{"formula": "neutral VV center in 3C-SiC under (+2, +2, −2)% strain", "xc": "r2SCAN with broken-symmetry determinants", "E(S=0) − E(S=1) [eV]": 0.18}
{"formula": "negatively charged NV defect in diamond subjected to a strain ε = (+2%, +2%, +2%)", "xc": "r2SCAN with broken-symmetry determinants", "E(S=0) − E(S=1) [eV]": 0.28}
{"formula": "NV⁻ in 3C-SiC (cap: Ge, back: C) at strain ε = (−2, −2, +1.6)%", "xc": "r2SCAN with broken-symmetry determinants", "E(S=0) − E(S=1) [eV]": 0.13}